V<sub>2</sub>CaAs<sub>2</sub> in I4/mmm by r²SCAN → absorption of a small sphere in water (400 to 700 nm) 16 μm²/μm³, absorption of a small sphere in water (700 to 1350 nm) 7.6 μm²/μm³
Zr6Bi2P in P-62m by r²SCAN → mean Bader charge (Zr) 0.90 e, mean Bader charge (Bi) -1.63 e, mean Bader charge (P) -2.16 e
ScNb3Sn2C2 in P3m1 by r²SCAN → field gradient Vzz (Sc) 1.77 ×10²¹ V/m², field gradient's asymmetry (Sc) 0.00, quadrupole coupling size (Sc) 9.41 MHz, highest NQR line (Sc) 2.02 MHz
Ta6S in C2/c by r²SCAN → elastic constant (C46) -14.9 GPa
Pt<sub>2</sub>Zr<sub>2</sub>Mg<sub>3</sub> in R-3m by r²SCAN → reflectance (450 nm) 49 %, reflectance (550 nm) 50 %, reflectance (633 nm) 47 %, reflectance (650 nm) 47 %
HgTlNa<sub>2</sub>F<sub>8</sub> in P-1 by r²SCAN → energy above hull 21 meV/atom, cohesive energy 3.10 eV/atom, density 6.20 g/cm³, formation energy with spin-orbit coupling -2.114 eV/atom
Sr2CuZrS5 in Cmc21 by r²SCAN → elastic constant (C11) 123 GPa, elastic constant (C12) 31.7 GPa, elastic constant (C13) 37.8 GPa, elastic constant (C22) 78.2 GPa, elastic constant (C23) 37.4 GPa, elastic constant (C33) 77.6 GPa
GaIr<sub>2</sub>TiCa in I-4m2 by r²SCAN → states at the Fermi level 0.50 per eV per atom